Computed values

[r2SCAN+rVV10] (1-102) face of alpha-phase Al2O3, hydroxylated to 4.1 terminally bound and 4.1 bridge-bonded OH per nm², surface Al atom (bonded to 5 O, and to Cl of the adsorbate; 1.6 Å below the adsorbate-free surface's top heavy atom) beside reacted SiCl4 (split into Cl3Si (on O) and Cl (on Al)), 0.82 nm⁻² coverage (remark: other products may be lower): minimum Al–O bond length = 1.79 Å, longest Al–O bond length = 2.01 Å, interatomic distance of the Al-Cl bond (substrate to adsorbate) = 2.34 Å